Within ωB97X-D3(BJ), the gas-phase protolysis Ni(acac)2 + CH3CH(CH3)OH → Ni(CH3CH(CH3)O)(acac) + Hacac (Hacac: acetylacetone (enol), acac: acetylacetonate) is found to have a new Ni–O bond length in the first product of 1.75 Å, a BO_Mayer(Ni–O) of the new bond in product 1 of 1.00, a first product's Hirshfeld charge on nickel of 0.42 e, an interatomic distance R(H-O) of the newly created bond in the second product of 1.01 Å and a Mayer bond order of the new H-O bond in the second product of 0.86.
the reactant complex of the gas-phase ligand exchange Ni(acac)2 + SiH(CH3)3 → NiH(acac) + Si(CH3)3(OC(CH3)(CHC(CH3)(O))) (triplet; acac: acetylacetonate) was studied in ωB97X-D3(BJ), where its scissile Ni–O bond distance equals 1.96 Å, its bond order (Mayer) of the Ni–O bond broken on going from reactants to products equals 0.96, its scissile Si–H bond distance equals 1.51 Å, its bond order (Mayer) of the Si–H bond broken on going from reactants to products equals 0.75, its d(Ni–H) for the bond formed by the reaction equals 1.89 Å and its nickel-hydrogen bond order from Mayer analysis for the bond that the reaction forms equals 0.21.